orthorhombic Ni2RuSe6 in No. 29 by r2SCAN -> net moment 0.00 μB per atom
tetragonal YbMg4Te5 in No. 82 by r2SCAN+rVV10 -> net moment 0.00 μB per atom
orthorhombic Li7TlSn in No. 74 by r2SCAN -> net moment 0.04 μB per atom
tetragonal NaYW2O8 in No. 82 by r2SCAN -> net moment 0.00 μB per atom
rhombohedral Pb2MgTeO6 in No. 146 by r2SCAN -> net moment 0.00 μB per atom
Rb2AgSbCl6 in Fm-3m by r2SCAN -> net moment 0.00 μB per atom
hexagonal scandium monoarsenide in No. 194 by PBE -> net moment 0.00 μB per atom
CsNi3Se2S2 in P-3m1 by PBE -> net moment 0.09 μB per atom